Simulation summary

Calculations on gaseous Zr(OiPr)⁻ (triplet, anion of: isopropoxozirconium) with B2GP-PLYP-D3(BJ)//ωB97X-D3(BJ) (remark: the singlet is spin-contaminated, so the true gap is probably about twice this; spin-contaminated) yield a singlet–triplet electronic energy gap (E_S − E_T) of 0.22 eV.
With optB88-vdW//r²SCAN+rVV10, we obtain for MoO2Cl2 adsorbed on a full inhibitor layer of butanethiol (bound by BuSH + OH* → C4H9S* + H2O; 3.1 per nm²), less one molecule per cell, on amorphous Ta2O5 with 4.7 OH/nm² (slab cell with a surface area of 1.27 nm²) (remark: not checked against measurements; one patch of a glass that a learned potential made; the slab has a lower form) a molecular adsorption energy (negative if bound) of -0.99 eV.
Calculations on the gas-phase dissociative ionization e⁻ + AuMe(N2) → Au(N2)⁺ (rearranged) + CH3 + 2 e⁻ with ωB97M-V//ωB97X-D3(BJ) (remark: not checked against measurements) yield a thermodynamic threshold energy at 0 K of 11.01 eV.
Calculations on the Na–Zn pair (neutral atoms, isolated) (best candidate found for the electronic ground state) with scalar-relativistic r²SCAN yield an energy of the HOMO with the atoms 0.45 Å apart of -3.57 eV, an energy of the HOMO with the atoms 0.5 Å apart of -4.19 eV, an energy of the HOMO with the atoms 0.6 Å apart of -4.57 eV, an energy of the HOMO with the atoms 0.7 Å apart of -4.21 eV, an energy of the HOMO with the atoms 0.8 Å apart of -4.11 eV and an energy of the HOMO with the atoms 0.9 Å apart of -3.64 eV.
Calculations on the attack of HF on Si(OH)3-OHf(OH)3 (a cluster representing hafnium silicate) that breaks the Si–O bond in water (3 extra explicit H2O, [etchant] = 1 M, associative pathway) with PBE0-D3(BJ)/SMD//B3LYP-D4 (remark: this method missed its lab check; includes the metal's uptake of water; the metal may hold too few waters; forms with a further bridge, which can be much lower, were left out) yield a G(reactant complex) − G(separated reactants) at 25 °C of -48.6 kJ mol⁻¹, a Gibbs energy of activation Δ‡G for TS1 measured from the isolated reactants (formation of the Si-F bond, 25 °C) of -1.8 kJ mol⁻¹, a relative Gibbs energy of intermediate 1 (adduct, 25 °C, separated reactants = 0) of -10.2 kJ mol⁻¹, a Gibbs free energy of TS2 (2 H transfers) relative to the separated reactants at 25 °C of 13.2 kJ mol⁻¹, a free energy of intermediate 2 (an adduct) with respect to the isolated reactants at 25 °C of -24.1 kJ mol⁻¹ and a Gibbs energy ΔG of the Si–O bond-breaking transition state TS3 at 25 °C referenced to infinitely separated reactants of 5.7 kJ mol⁻¹.
With PBEsol on rescaled r²SCAN geometries, we obtain for the Ga-In pair (Ga on Ag's site and In on Ag's site) in Ag [Fm-3m] (108-site supercell, 5.04 Å apart, on lattice sites 5.03 Å apart, sharing 2 host neighbours) (remark: the same calculation in r2SCAN missed its lab check on indium's pairs in Cu and Ag) a binding energy E_b (positive values indicate an attractive interaction) of -0.019 eV.
With ωB97M-V/SMD//B3LYP-D4, we obtain for the second intermediate in the aqueous cleavage of the Zr-O bond of Zr(OH)2F-OZr(OH)3 (a cluster model of ZrO2) by H2O2 (keeping its O-O bond) (3 further explicit waters, etchant at 1 mol/L, a path on which the metal first binds the new group; at this point: with the bond whole and a new group other than water on the metal) a Zr–O(leaving group) Wiberg bond index of 0.46, an intrinsic atomic orbital partial charge on the central zirconium atom of 1.80 e and an IAO atomic charge on the departing O atom of -0.83 e.
With rev-vdW-DF2, we obtain for the reaction Ir(MeCp)(cod)(g) + 9/2 CH3OH(g) → Ir(s) + 7 C2H4(g) + 9/2 HCHO(g) (cod: 1,5-cyclooctadiene) (remark: this method missed its lab check, putting depositions too far uphill) a reaction energy from total electronic energies of 6.93 eV, a Δ_rG at 200 °C, p_i = 1 bar for every gas of 1.19 eV, a Δ_rG at 300 °C, p_i = 1 bar for every gas of 0.17 eV and a Δ_rG at 400 °C, p_i = 1 bar for every gas of -0.85 eV.
With DFT-PBEsol, we obtain for a single Pd atom adsorbed at a close-packed step of W(110) (remark: the same calculation in r2SCAN+rVV10 missed its lab check on metal adatoms) an adatom adsorption energy at the lower step edge, referenced to the isolated atom (negative if bound) of -5.357 eV.
With DFT-HSE06, we obtain for a nearest-neighbor O_N–Si_N pair in β-silicon nitride [P6_3/m] (minimum-energy configuration at every charge state) (remark: the supercell may bias an open shell's anisotropy; it may have changed its form; not checked against measurements) a (-1/-2) charge transition level above the VBM at -2% biaxial strain in the (001) plane of 4.714 eV.
With DFT (LDA), we obtain for Sr3Ti2O7 (Ruddlesden-Popper) (film orientation: (001), biaxial strain: +1%, space group: I4/mmm, axes: ideal Ruddlesden-Popper cell with a ≤ b) (remark: the same calculation in r2SCAN+rVV10 missed its lab check; functionals disagree on whether it's polar; its symmetry isn't settled; r2SCAN+rVV10 missed a lab check of how strain shifts anatase's soft mode) a soft-mode frequency along the a axis of 61 1/cm, an ω_soft (E ∥ b) of 61 1/cm, a soft phonon frequency for polarization along c of 201 1/cm, an a-axis soft-mode contribution normalized to the a-axis ionic dielectric constant of 0.49, a relative weight of the soft mode in the phonon part of the permittivity (E ∥ b) of 0.49 and a fractional soft-mode contribution to ε_ion along c of 0.29.
With DFT-r2SCAN, we obtain for germanium [Fd-3m] (under negative hydrostatic pressure) a length of the most stretched Ge–Ge bond at 0% mean linear strain of 2.460 angstrom, a length of the most stretched Ge–Ge bond at 0.8% mean linear strain of 2.480 angstrom, a length of the most stretched Ge–Ge bond at 2% mean linear strain of 2.509 angstrom, a length of the most stretched Ge–Ge bond at 4% mean linear strain of 2.558 angstrom, a length of the most stretched Ge–Ge bond at 6% mean linear strain of 2.608 angstrom and a length of the most stretched Ge–Ge bond at 8% mean linear strain of 2.657 angstrom.